DFT results

the gas-phase oxidative addition Ir(EtCp)(CO) + SiH4 → IrH(EtCp)(SiH3)(CO) was studied in ωB97X-D3(BJ), where its Hirshfeld charge on the Ir in the first reactant equals 0.02 e, its Si-H distance (reacting bond in the second reactant) equals 1.48 Å, its Si-H Mayer bond order (reacting bond in the second reactant) equals 0.96 and its Hirshfeld charge on the Si in the second reactant equals 0.29 e.